compound; space group; method; ρλ along the worst axis [×10⁻¹⁶ Ω m²]
Ga₂RhSc₂; No. 12; r2SCAN meta-GGA; 64.3
AlTa₄C₂; No. 63; r2SCAN meta-GGA; 35.5
La6InSe5; C2/m; r2SCAN+rVV10; 26.4
Pt4Zn; I4/m; r2SCAN meta-GGA; 15.4